Calculations on a Si atom (bonded to 4 O at 1.60 to 1.67 Å; 2.7 Å from the defect's centre; 2.4 Å into the amorphous SiO2 from the Si0.75Ge0.25/SiO2 interface at the channel's lower face) at interstitial H (charge +1; 2.8 Å into the amorphous SiO2 from the SiO2/HfO2 interface nearest the channel's lower face) in a stack of HfO2/SiO2 on Si0.75Ge0.25(001) strained to Si with HSE (remark: one small model of the interface; the alloy is an ordered stand-in) yield a Si IAO charge (ground state) of 1.82 e.